Computed values

tetragonal (P42/nmc) ZrO2 with Sr on 3.12% of the cation sites and Nb on 6.25% of the cation sites, stress-free, one quasi-random Zr29Nb2SrO64 cell | r2SCAN+rVV10 | mean net Bader charge of Nb 2.83 e | mean net Bader charge of Zr 2.70 e | mean net Bader charge of Sr 1.59 e | mean net Bader charge of O -1.34 e
barium and niobium co-doped Hf0.5Zr0.5O2, monoclinic P21/c polymorph, 6.25% and 12.5% of cation sites respectively, σ = 0, single SQS configuration, Hf13Zr13Nb4Ba2O64 | r2SCAN+rVV10 (remark: the monoclinic phase is strongly distorted) | mean net Bader charge of Nb 2.86 e | mean net Bader charge of Hf 2.72 e | mean net Bader charge of Zr 2.68 e | mean net Bader charge of Ba 1.56 e | mean net Bader charge of O -1.33 e